Computed values

Crystal, Space group, Case, Functional, Remark, Result
cubic Al, #225, "relaxed shear on the (111) plane in the [112̄] direction at a fixed hydrostatic pressure of −2 GPa, stress and strain measured from equilibrium at that pressure", r²SCAN, -, distance between the Al-Al neighbours that the load stretches most (at 0% shear strain) 2.841 Å; distance between the Al-Al neighbours that the load stretches most (at 1.4% shear strain) 2.860 Å; distance between the Al-Al neighbours that the load stretches most (at 3.5% shear strain) 2.890 Å; distance between the Al-Al neighbours that the load stretches most (at 7% shear strain) 2.944 Å; distance between the Al-Al neighbours that the load stretches most (at 10.5% shear strain) 3.003 Å; distance between the Al-Al neighbours that the load stretches most (at 14% shear strain) 3.065 Å
cubic PtAl₂, #225, "fluorite structure, uniaxial tension along [100], all other stress components relaxed", r²SCAN, past the first instability in r2SCAN, distance between the Al-Al neighbours that the load stretches most (at 10% tensile strain) 3.244 Å; distance between the Al-Al neighbours that the load stretches most (at 12.5% tensile strain) 3.318 Å; distance between the Al-Al neighbours that the load stretches most (at 15% tensile strain) 3.392 Å; distance between the Al-Al neighbours that the load stretches most (at 17.5% tensile strain) 3.466 Å; distance between the Al-Al neighbours that the load stretches most (at 20% tensile strain) 3.539 Å; distance between the Al-Al neighbours that the load stretches most (at 22.5% tensile strain) 3.613 Å